BaPt2ZnIn (I-4m2) by DFT (r2SCAN) -> width of hyperbolic range 0.00 eV, mean interband ε2 from 800 to 2500 nm 26
NaNiIO6 (P312) by GW (G0W0@r2SCAN) -> computed band gap 3.0 eV
Cr2AlB6 (P6/mmm) by r2SCAN+SOC -> magnetic anisotropy constant -0.52 MJ/m³, magnetic anisotropy energy -0.12 meV per magnetic atom, spin magnetisation 0.57 T
YbSnI4 (P2/m) by r2SCAN+rVV10 -> electron mass (along b) 0.31 m_e, electron mass (along c) 0.63 m_e, electron mass (normal to the bc plane) 7.3 m_e